Computed values

| formula | symmetry | theory | result |
|---|---|---|---|
| Li7SbSi2O10 | C2/m | r²SCAN | crystallographic density D_x 3.93 g/cc; decomposition energy ΔE_d (compound minus competing phases) 84 meV/atom; E_coh 4.93 eV/atom |
| orthorhombic YNi5GeSi2 | Cmcm, #63 | r²SCAN | crystallographic density D_x 6.88 g/cc; decomposition energy ΔE_d (compound minus competing phases) 23 meV/atom; E_coh 5.14 eV/atom; DOS at E_F 0.46 per eV per atom |
| hexagonal HfPd3 | P63/mmc, #194 | PBE | crystallographic density D_x 12.75 g/cc; decomposition energy ΔE_d (compound minus competing phases) 33 meV/atom; E_coh 5.22 eV/atom; DOS at E_F 0.35 per eV per atom |
| CaBeSi | P63/mmc | r²SCAN | crystallographic density D_x 2.25 g/cc; decomposition energy ΔE_d (compound minus competing phases) 27 meV/atom; E_coh 3.91 eV/atom; DOS at E_F 0.21 per eV per atom |
| tetragonal Na5Au3O2 | P4/mmm, #123 | r²SCAN | crystallographic density D_x 6.64 g/cc; decomposition energy ΔE_d (compound minus competing phases) 119 meV/atom; E_coh 2.95 eV/atom; DOS at E_F 0.02 per eV per atom |
| tetragonal LaThAs2S2 | P4mm, #99 | PBE | crystallographic density D_x 7.00 g/cc; decomposition energy ΔE_d (compound minus competing phases) -29 meV/atom; E_coh 5.41 eV/atom; DOS at E_F 0.26 per eV per atom |
| triclinic HAsOBr2 | P-1, #2 | r2SCAN+D4 | crystallographic density D_x 3.55 g/cc |
| orthorhombic CeNb2O6 | Cmmm, #65 | r²SCAN | crystallographic density D_x 5.68 g/cc; decomposition energy ΔE_d (compound minus competing phases) 33 meV/atom; E_coh 6.92 eV/atom; DOS at E_F 0.28 per eV per atom |
| hexagonal ZrBeGa | P63/mmc, #194 | r²SCAN | crystallographic density D_x 6.15 g/cc; decomposition energy ΔE_d (compound minus competing phases) -9 meV/atom; E_coh 4.66 eV/atom; DOS at E_F 0.32 per eV per atom |
| monoclinic Bi2Ni5O12 | C2/m, #12 | r2SCAN+rVV10 | crystallographic density D_x 6.90 g/cc |
| tetragonal CaPt3B | P4mm, #99 | PBE | crystallographic density D_x 13.19 g/cc; E_coh 5.66 eV/atom; DOS at E_F 0.34 per eV per atom |
| orthorhombic CaReO3 | Pnma, #62 | r²SCAN | crystallographic density D_x 7.79 g/cc; E_coh 5.94 eV/atom |